Calculated properties

Formula & System & Theory & Ionization energy [eV] \\
\hline
Sb$_{2}$S$_{3}$ & atomically thin sheet & rVV10 & 6.12 \\